{"compound": "CaYCuSe3", "space_group": "Cmcm", "method": "DFT (PBEsol)", "remark": "doubtful", "static dielectric constant": 18.0}
{"compound": "InAl3PAs3", "space_group": "Pmm2", "system": "under 2 GPa pressure", "method": "DFT (PBEsol)", "remark": "doubtful", "static dielectric constant": 12.1}
{"compound": "Ag2B2TeS2Se", "space_group": "C2", "system": "+2.4% biaxial strain in the (001) plane", "method": "r2SCAN meta-GGA", "static dielectric constant": 11.5}
{"compound": "CaMg2As2O8", "space_group": "P-3", "method": "r2SCAN meta-GGA", "static dielectric constant": 7.6}
{"compound": "HfTi2SiC4", "space_group": "P3m1", "method": "DFT (PBEsol)", "remark": "doubtful", "static dielectric constant": 26.9}
{"compound": "TiAs2O6Br2", "space_group": "P-3", "method": "r2SCAN+D3(BJ)", "static dielectric constant": 15.4}
{"compound": "PbF4", "space_group": "I41/amd", "method": "DFT (PBEsol)", "static dielectric constant": 9.8}
{"compound": "RbLaO2", "space_group": "P63/mmc", "system": "with the lattice vectors of KLaO2", "method": "r2SCAN meta-GGA", "static dielectric constant": 15.5}
{"compound": "ordered Sr0.5Ca0.5O", "space_group": "I41/amd", "system": "uniaxially strained by +3% along [110], zero transverse strain", "method": "DFT (PBEsol)", "static dielectric constant": 33.2}
{"compound": "RbTl2NbSe4", "space_group": "I-42m", "method": "DFT (PBEsol)", "static dielectric constant": 15.4}
{"compound": "B8 MgTe", "system": "+1.5% shear deformation between [1-100] and [11-20]", "method": "r2SCAN+D3(BJ)-ATM", "static dielectric constant": 17.4, "lab value": "unstrained MgTe (β, wurtzite, P63mc): static permittivity = 6.1"}
{"compound": "NaCaLaF6", "space_group": "P3", "system": "under biaxial strain of -2% in the (0001) plane", "method": "r2SCAN meta-GGA", "static dielectric constant": 8.9}
{"compound": "15R-ZnS", "system": "-4.5% strain applied along the [1-100] axis", "method": "r2SCAN meta-GGA", "static dielectric constant": 8.3, "lab value": "unstrained ZnS (ZnS type): static permittivity = 8.3"}
{"compound": "Bi2S3", "space_group": "R-3c", "method": "r2SCAN+D4", "static dielectric constant": 86.5, "lab value": "Bi2S3 (Pnma): static permittivity = 100 (single crystal)"}
{"compound": "MgGa2SeSTe2", "space_group": "P1", "method": "DFT (PBEsol)", "static dielectric constant": 10.9}
{"compound": "SnGeO4", "space_group": "I41md", "method": "r2SCAN meta-GGA", "static dielectric constant": 15.2}
{"compound": "CsCuSe", "space_group": "Cmcm", "system": "+2.4% strain applied along the [100] axis", "method": "DFT (PBEsol)", "static dielectric constant": 8.2}
{"compound": "KTlO2", "space_group": "P63/mmc", "method": "r2SCAN meta-GGA", "static dielectric constant": 12.5}
{"compound": "Ba2SrCaS4", "space_group": "Cmmm", "method": "DFT (PBEsol)", "static dielectric constant": 18.8}
{"compound": "KZnSH", "space_group": "R-3m", "method": "DFT (PBEsol)", "static dielectric constant": 8.0}
{"compound": "BaSr2CaSe4", "space_group": "Cmmm", "method": "DFT (PBEsol)", "static dielectric constant": 12.3}
{"compound": "Ba2AgSb", "space_group": "R3m", "method": "DFT (PBEsol)", "remark": "doubtful", "static dielectric constant": 17.5}
{"compound": "Ba4SbICl4", "space_group": "Cm", "method": "DFT (PBEsol)", "static dielectric constant": 9.7}
{"compound": "MgBeZnSe3", "space_group": "P3m1", "system": "+2.4% shear deformation between [1-100] and [0001]", "method": "r2SCAN meta-GGA", "static dielectric constant": 8.3}